Simulation summary

| formula | symmetry | method | result |
|---|---|---|---|
| Sc2InGaN4 | C2/m | GGA-PBEsol | E$_f$ -1.01 eV atom⁻¹ |
| CaMnCoP$_2$ | I$\bar{4}$m2, No. 119 | HSE | V/N 14.2 A^3/atom |